## hydroxylated monoclinic HfO2(-111), with 2.3 terminal OH, 2.3 bridging OH and 2.3 H2O per nm², Mg atom (in C5H5Mg; bonded to 5 C, and to 3 O of the surface) of the adsorbed product of the step O-H* + MgCp2 → O-Mg(C5H5)* + CpH, coverage 0.76 per nm²
PBEsol ΔSCF on r2SCAN+rVV10 geometries results
remark: its lab check passed, but had no case like this; its calibration, in a metal, may not carry over; the product may have lower forms
BE(Mg 2p3/2) relative to E<sub>vac</sub> of the surface prior to adsorption (single-line experimental calibration): 54.76 eV